Compound & Symmetry & Case & Method & Result & observed \\
\hline
BeNbB & P-6m2 & plane: (0 0 1), along: 1 0 0 & r²SCAN & peak shear stress of the perfect crystal on (001) along the a axis 47.9 GPa; γ at τ_max 30 % & - \\
MnLaSiO5 & C2/c & - & r²SCAN & calculated band gap 1.77 eV & - \\
Al5Co8Mo2Hf5 & I4/mmm & - & r²SCAN & bulk modulus K 162 GPa & - \\
Zn2CaO3 & Pnma & - & r²SCAN & total magnetic moment per atom 0.00 μB/atom & - \\
Cd2Sc2O5 & P-3m1 & - & r²SCAN & density ρ 5.57 g cm⁻³; E_hull (compound itself excluded from the hull) 126 meV per atom; energy of cohesion 5.29 eV atom⁻¹ & - \\
MnTi6Sb & Pm-3 & - & PBEsol & density ρ 5.98 g cm⁻³; E_hull (compound itself excluded from the hull) 97 meV per atom; density of states at the Fermi level 1.44 per eV per atom & - \\
HfOs & Pm-3m & - & derived from r²SCAN and from the RPA on formation and cohesion (on r²SCAN's orbitals) & random-phase approximation energy of formation relative to the DFT value 0.05 eV atom⁻¹ & - \\
InScZnSe4 & Imma & - & r²SCAN+rVV10 & density ρ 5.33 g cm⁻³; E_hull (compound itself excluded from the hull) 38 meV per atom; energy of cohesion 3.92 eV atom⁻¹ & - \\
AuBO2 & P21 & - & PET-MAD, harmonic, on a structure that the potential relaxed and DFT didn't & minimum optical mode frequency at Γ from a machine-learning force field (MLFF, imaginary modes negative) 2 cm⁻¹; ML-potential frequency of the top Gamma-point phonon excluding the LO shift 1473 cm⁻¹; phonon ω_min over cell-doubling q (ML potential, < 0 if imaginary) -3 cm⁻¹; highest phonon wavenumber calculated with a machine-learning force field 1473 cm⁻¹ & - \\
NiO & P63/mmc & - & r²SCAN+U & maximum atomic magnetic moment μ_max 1.65 μB; magnetic polarization J 0.00 T; energy of the lowest non-ferromagnetic order relative to the ferromagnetic state -86.5 meV per magnetic atom & NiO (NaCl type): ordered moment = 1.8 μB (for Ni, low temperature, neutron diffraction) \\
FeCaN2 & I-42d & - & r²SCAN & current spin polarization P (maximized over direction) 0.00 %; maximum altermagnetic splitting ΔE_max 0.22 eV; average altermagnetic (AM) splitting of opposite-spin bands 0.042 eV; stabilization energy of the best altermagnetic state over the best non-altermagnetic state 105.9 meV per magnetic atom & - \\
Cu2InGaS4 & I-4 & light: 638, lifetime: 1, gap: HSE06, bands: semilocal & HSE06, with r²SCAN's spin-orbit correction & calculated absorber band gap in the cell 1.66 eV & - \\